With r2SCAN+rVV10, we obtain for monoclinic C7H7N3O (#14) an average net Bader charge per C atom of 0.24 e, an average net Bader charge per H atom of 0.16 e, an average net Bader charge per O atom of -1.19 e and an average net Bader charge per N atom of -0.53 e. Calculations on Cd2ICl3 (C2/m) with r2SCAN+rVV10 yield an average net Bader charge per Cd atom of 1.13 e, an average net Bader charge per I atom of -0.39 e and an average net Bader charge per Cl atom of -0.62 e.